HSE06 run on monoclinic ZrO₂, pair made of a substitutional nitrogen impurity at the oxygen site and a substitutional hafnium impurity at the zirconium site, charge 0, spin 1/2, on the O site with 3 Zr at a mean 2.09 Å, about C1 symmetry, nucleus: Zr with 6 O at 2.07 to 2.28 Å and 1 N at 2.12 Å, 2.12 Å from the atom with the most spin (remark: this charge is never the stable one; the isotropic part is numerically unsure by about 3 MHz; the isotropic part lacks core polarization) finished: zirconium-91 principal hyperfine coupling (smallest in magnitude) = 10.1 MHz, ⁹¹Zr principal hyperfine coupling constant of intermediate magnitude = 15.3 MHz, ⁹¹Zr hyperfine interaction tensor eigenvalue of greatest magnitude = 16.1 MHz